{"compound": "tetragonal SnTiO₄", "space_group": "I4̄m2, No. 119", "system": "biaxially strained by +4.5% in the (001) plane", "method": "PET-OMAD-S+D3(BJ) (machine-learned potential)", "E(ε) − E(0) [meV per atom]": 34.66, "mean in-plane stress σ_∥ (positive = tensile) [GPa]": 9.692}
{"compound": "monoclinic ordered Zn₀.₅Hg₀.₅Se", "space_group": "Cm, No. 8", "system": "+2% uniaxial strain parallel to [001]", "method": "DFT-LDA", "E(ε) − E(0) [meV per atom]": 1.805, "tension-positive uniaxial stress [GPa]": 1.186}
{"compound": "orthorhombic Si₇C", "space_group": "Pmm2, No. 25", "system": "[100] axis strained by -2.4%, remaining dimensions unchanged", "method": "vdW-DF2", "E(ε) − E(0) [meV per atom]": 6.405, "tension-positive uniaxial stress [GPa]": -4.609}
{"compound": "hexagonal ordered Ge₀.₂₅Si₀.₇₅", "space_group": "P6̄m2, No. 187", "system": "biaxially strained by -1% in the (0001) plane", "method": "Tersoff (force field)", "E(ε) − E(0) [meV per atom]": 2.717, "mean in-plane stress σ_∥ (positive = tensile) [GPa]": -2.134}
{"compound": "orthorhombic Zn₂Cd₃Se₂Te₃", "space_group": "Imm2, No. 44", "system": "biaxially strained by +1% in the (010) plane", "method": "PET-OMat-S (machine-learned potential)", "E(ε) − E(0) [meV per atom]": 1.366, "mean in-plane stress σ_∥ (positive = tensile) [GPa]": 0.716}
{"compound": "tetragonal W₃TaHf₄Si₄", "space_group": "I4̄2m, No. 121", "system": "biaxially strained by -1.5% in the (001) plane", "method": "r²SCAN", "E(ε) − E(0) [meV per atom]": 10.19, "mean in-plane stress σ_∥ (positive = tensile) [GPa]": -6.730}
{"compound": "triclinic In₂Zn₂MgSe₆", "space_group": "P1, No. 1", "system": "biaxially strained by -1% in the (100) plane", "method": "MACE-MPA-0 (machine-learned potential)", "E(ε) − E(0) [meV per atom]": 1.075, "mean in-plane stress σ_∥ (positive = tensile) [GPa]": -0.631}
{"compound": "B1 indium nitride", "system": "under +2.25% shear between [110] and [001]", "method": "GFN1-xTB (tight binding)", "E(ε) − E(0) [meV per atom]": 1.137, "σ_shear [GPa]": 1.127}
{"compound": "wurtzite InSb", "space_group": "P63mc", "system": "+4.5% shear strain between [0001] and [1-100]", "method": "TPSS", "E(ε) − E(0) [meV per atom]": 3.509, "σ_shear [GPa]": 0.703}
{"compound": "rhombohedral LaBaNO", "space_group": "R3m, No. 160", "system": "biaxially strained by +1% in the (101̄0) plane", "method": "r²SCAN", "E(ε) − E(0) [meV per atom]": 1.370, "mean in-plane stress σ_∥ (positive = tensile) [GPa]": 1.187}
{"compound": "tetragonal ordered MgS₀.₅Se₀.₅", "space_group": "P4̄m2, No. 115", "system": "+2.4% uniaxial strain parallel to [001]", "method": "DFT-LDA", "E(ε) − E(0) [meV per atom]": 1.122, "tension-positive uniaxial stress [GPa]": 0.683}
{"compound": "orthorhombic AlGa₂InSb₄", "space_group": "Amm2, No. 38", "system": "under biaxial strain of -3% in the (100) plane, other dimensions fixed", "method": "r²SCAN", "E(ε) − E(0) [meV per atom]": 22.99, "mean in-plane stress σ_∥ (positive = tensile) [GPa]": -4.282}
{"compound": "monoclinic TiHfMg₂N₄", "space_group": "P2/m, No. 10", "system": "+1% uniaxial strain parallel to [001]", "method": "r²SCAN", "E(ε) − E(0) [meV per atom]": 1.385, "tension-positive uniaxial stress [GPa]": 4.405}
{"compound": "rhombohedral GaAl₂Lu₂N₅", "space_group": "R3̄m, No. 166", "system": "-1.2% uniaxial strain parallel to [11̄00]", "method": "GGA-PBEsol", "E(ε) − E(0) [meV per atom]": 1.404, "tension-positive uniaxial stress [GPa]": -3.629}
{"compound": "orthorhombic indium oxide (In₂O₃)", "space_group": "Pbcn, No. 60", "system": "-1.5% uniaxial strain parallel to [010]", "method": "r2SCAN+D4", "E(ε) − E(0) [meV per atom]": 1.853, "tension-positive uniaxial stress [GPa]": -3.179}
{"compound": "tetragonal barium orthogermanate (Ba₂GeO₄)", "space_group": "I4/mmm, No. 139", "system": "+2% uniaxial strain parallel to [001]", "method": "DFT-LDA", "E(ε) − E(0) [meV per atom]": 2.460, "tension-positive uniaxial stress [GPa]": 2.914}
{"compound": "tetragonal ZnCs₂F₅", "space_group": "P4/mmm, No. 123", "system": "under biaxial strain of +2% in the (001) plane, other dimensions fixed", "method": "r2SCAN+SOC", "E(ε) − E(0) [meV per atom]": 2.319, "mean in-plane stress σ_∥ (positive = tensile) [GPa]": 0.817}
{"compound": "orthorhombic Ga₄Zn₂InMgBa₂", "space_group": "C222, No. 21", "system": "biaxially strained by -1% in the (001) plane", "method": "r²SCAN", "E(ε) − E(0) [meV per atom]": 1.535, "mean in-plane stress σ_∥ (positive = tensile) [GPa]": -1.054}
{"compound": "GaNbO4", "space_group": "C2/m", "system": "+3% biaxial strain in the (010) plane", "method": "PET-MAD-S 1.6 (machine-learned potential)", "E(ε) − E(0) [meV per atom]": 17.83, "mean in-plane stress σ_∥ (positive = tensile) [GPa]": 7.069}
{"compound": "hexagonal zirconium monoxide", "system": "under +5.4% shear between [0001] and [11̄00]", "method": "PET-OMat-S (machine-learned potential)", "E(ε) − E(0) [meV per atom]": 17.15, "σ_shear [GPa]": 7.601}
{"compound": "tetragonal Fe₂Sr₂OS₂Cl₂", "space_group": "I4/mmm, No. 139", "system": "+1% uniaxial strain parallel to [001]", "method": "MACE-MPA-0 (machine-learned potential)", "E(ε) − E(0) [meV per atom]": 0.457, "tension-positive uniaxial stress [GPa]": 0.723}
{"compound": "triclinic AlInLi₂SeS₃", "space_group": "P1, No. 1", "system": "biaxially strained by -1.6% in the (001) plane", "method": "BEEF-vdW", "E(ε) − E(0) [meV per atom]": 1.715, "mean in-plane stress σ_∥ (positive = tensile) [GPa]": -0.739}
{"compound": "orthorhombic Be₃CdS₃Se", "space_group": "Pmm2, No. 25", "system": "-1.5% uniaxial strain parallel to [100]", "method": "TM", "E(ε) − E(0) [meV per atom]": 1.558, "tension-positive uniaxial stress [GPa]": -1.886}
{"compound": "SnGe", "space_group": "F-43m", "system": "-2.25% biaxial strain in the (110) plane", "method": "PET-MAD-S 1.6 (machine-learned potential)", "E(ε) − E(0) [meV per atom]": 8.463, "mean in-plane stress σ_∥ (positive = tensile) [GPa]": -2.172}
{"compound": "trigonal AlGa₅P₄As₂", "space_group": "P3m1, No. 156", "system": "+1% uniaxial strain parallel to [112̄0]", "method": "GGA-PBEsol", "E(ε) − E(0) [meV per atom]": 0.761, "tension-positive uniaxial stress [GPa]": 1.139}
{"compound": "In3BN3P", "space_group": "P3m1", "system": "-1% biaxial strain in the (11-20) plane", "method": "N12", "E(ε) − E(0) [meV per atom]": 2.675, "mean in-plane stress σ_∥ (positive = tensile) [GPa]": -2.847}
{"compound": "tetragonal ScLiK₂I₂Br₄", "space_group": "I4/m, No. 87", "system": "biaxially strained by +1.5% in the (110) plane", "method": "PET-OMAD-S (machine-learned potential)", "E(ε) − E(0) [meV per atom]": 1.479, "mean in-plane stress σ_∥ (positive = tensile) [GPa]": 0.495}
{"compound": "orthorhombic InHg₂KSe₄", "space_group": "I222, No. 23", "system": "under +3% shear between [100] and [010]", "method": "PET-OMAD-S (machine-learned potential)", "E(ε) − E(0) [meV per atom]": 1.003, "σ_shear [GPa]": 0.367}
{"compound": "trigonal Zn₂Au₂Ba₃As₄", "space_group": "P3̄m1, No. 164", "system": "+1.5% uniaxial strain parallel to [11̄00]", "method": "BEEF-vdW", "E(ε) − E(0) [meV per atom]": 1.195, "tension-positive uniaxial stress [GPa]": 1.021}
{"compound": "diamond (carbon)", "system": "-1.5% uniaxial strain parallel to [110]", "method": "GFN1-xTB (tight binding)", "E(ε) − E(0) [meV per atom]": 4.808, "tension-positive uniaxial stress [GPa]": -18.64}
{"compound": "SC16 gallium arsenide", "system": "biaxially strained by +0.75% in the (111) plane", "method": "GFN1-xTB (tight binding)", "E(ε) − E(0) [meV per atom]": 0.800, "mean in-plane stress σ_∥ (positive = tensile) [GPa]": 0.758}
{"compound": "tetragonal SnRaLiNaSe₄", "space_group": "I4̄, No. 82", "system": "[001] axis strained by +3.6%, remaining dimensions unchanged", "method": "GGA-PBEsol", "E(ε) − E(0) [meV per atom]": 4.223, "tension-positive uniaxial stress [GPa]": 1.264}